DFT results

WC gives the (001) surface of zinc tungstate in P2/c, no. 13 (12.3 Å slab) a conduction band minimum below the vacuum level of 4.98 eV.